Q: What does DFT (PBEsol) give for O substituting for N (site 3 of 6) in In7N6As (P1) (1 in 12)?
A: The electronic density of states near the Fermi level (within about 0.4 eV) is 0.104 states/eV per atom.

Task: estimate the r2SCAN meta-GGA result for the (001) NiCu surface (C2/m, no. 12) (15.4 Å slab).
Answer: electronic density of states near the Fermi level (within about 0.2 eV) 0.936 states/eV per atom, spin polarization near E_F -61.52 % and largest on-site spin moment 0.565 μ_B

Q: What does optPBE-vdW give for the point defect Cr_In in InGaZnO₄ (R3m, no. 160) (1/4 substitution)?
A: The net μ_spin per cell is 3 μ_B and the largest on-site spin moment is 2.841 μ_B.

Q: What does HSE06 hybrid DFT give for the (110) YSc₂Ni₃ surface (P4/mmm, no. 123) (4.5 Å slab)?
A: The work function φ is 2.96 eV.

Q: What does rev-vdW-DF2 give for Ga₂SeS (R3m, no. 160)?
A: The atomic volume is 23.3 Å³ per atom.

Task: estimate the LDA+U+SOC result for the (0001) 1T-Li₂NiO₂ surface (9.9 Å slab).
Answer: magnetic moment 0.40 μB per atom

Q: What does r²SCAN+SOC give for a neutral Au-on-Ga antisite (site 1 of 2) in V12AuGa3 (Pmmm) (32-atom cell)?
A: The electronic density of states near the Fermi level (within about 0.4 eV) is 1.226 states/eV per atom.

Q: What does r2SCAN meta-GGA give for the point defect Ag_Cu in Pd₄Cu (I4/mmm, no. 139) (1/5 substitution)?
A: The electronic density of states near the Fermi level (within about 0.4 eV) is 1.403 states/eV per atom.

Task: estimate the BEEF-vdW result for Ti₂MnFe (Fm3̄m, no. 225).
Answer: magnetic moment 0.11 μB per atom

Q: What does PET-OMat-S (machine-learned potential) give for Y4CoNi3Sn2 (Cm) (remark: doubtful: it relaxed to a cell whose proportions differ from the given one's by over 8%)?
A: The bulk modulus K is 83 GPa.

Task: estimate the B3PW91 result for the neutral point defect V_O (site 6 of 6) in CdZn₅O₆ (Cm, no. 8) (24 atoms/cell).
Answer: theoretical largest E_g near the Fermi energy 2.090 eV and theoretical energy gap between occupied and unoccupied states 2.090 eV

Q: What does HSE06 hybrid DFT give for the neutral point defect Hf_Cu in HfCu₄Zn (F4̄3m, no. 216) (pure-element reservoirs, 24-atom supercell) (remark: doubtful: it includes the strain energy of another functional's geometry)?
A: The E_f is 2.97 eV.

Task: estimate the r²SCAN+SOC result for TaNb14Mo (P4/mmm).
Answer: electronic density of states near the Fermi level (within about 0.4 eV) 1.309 states/eV per atom

Q: What does r2SCAN meta-GGA give for Al substituting for Ge in BaSrPtGe (R3m) (1 in 7) (remark: doubtful: the k-mesh, or the interpolation on it, may be too coarse)?
A: The unit-cell parameter a is 4.439 Å, the c is 25.62 Å, the ⟨d_NN⟩ (dopant site, 3-fold coordination) is 2.488 Å and the change in cell volume per atom is -0.536 %.

Q: What does DFT (PBEsol) give for the neutral point defect V_S in La₃Se₂S (P3̄m1, no. 164) (24 atoms/cell)?
A: The electronic density of states near the Fermi level (within about 0.4 eV) is 0.625 states/eV per atom.

Task: estimate the DFT-LDA result for a sheet of BiSbTe3 (P21/m) (2 layers) (remark: doubtful: the k-points may have missed a band edge, or a crossing of bands).
Answer: ionization potential (IP) 5.22 eV